When RuPt (space group Pmn2₁, No. 31) is calculated with r2SCAN meta-GGA, the formation energy from the elements is 0.05 eV atom⁻¹.
When HfZrS3O (space group Amm2) is calculated with DFT (PBE), the formation energy from the elements is -1.90 eV atom⁻¹.